monoclinic HfO₂(1̄11) chlorinated to 2.3 terminal and 6.9 bridging Cl per nm², C atom (bonded to 3 H and O) of intact adsorbed MeOH, surface coverage 0.76 nm⁻² by r2SCAN ΔSCF on r2SCAN+rVV10 geometries (remark: its lab check passed, but had no case like this) → EB(C 1s) (adsorbate-free surface E_vac = 0, calibrated to one experimental line) 292.33 eV
F-terminated α-cristobalite SiO₂(101) (4.9 F/nm²), C atom (bonded to 3 H and C; one of 2 alike) of intact adsorbed AlMe2(OiPr), surface coverage 0.61 nm⁻² by r2SCAN ΔSCF on r2SCAN+rVV10 geometries (remark: its lab check passed, but had no case like this) → EB(C 1s) (adsorbate-free surface E_vac = 0, calibrated to one experimental line) 291.18 eV
Mo(110) slab with a p(2×1) array of O adatoms in threefold-coordinated hollows (½ monolayer), C atom (in C9H24HfN3; bonded to 2 H, N and C; one of 3 alike) of reacted Hf(NEtMe)4 (split into C9H24HfN3 (on Mo and O) and C3H8N (on Mo)), surface coverage 0.55 nm⁻² by PBEsol ΔSCF on r2SCAN+rVV10 geometries (remark: its lab check passed, but had no case like this; other products may be lower; the hole is probably overscreened in this small cell; a charge-transfer final state, so the main line may lie higher) → EB(C 1s) (EF = 0, calibrated to one experimental line) 285.94 eV
hydroxylated (0001) surface of α-Al₂O₃ with a bridging OH density of 15.3 nm⁻², C atom (in C4H13AlN; bonded to 3 H and N; one of 2 alike) of the adsorbed product of the step O-H* + AlH3(NEtMe2) → O-AlH2(NEtMe2)* + H2, surface coverage 0.73 nm⁻² by HSE06 ΔSCF on r2SCAN+rVV10 geometries (remark: its lab check passed, but had no case like this; the product may have lower forms) → EB(C 1s) (adsorbate-free surface E_vac = 0, calibrated to one experimental line) 290.20 eV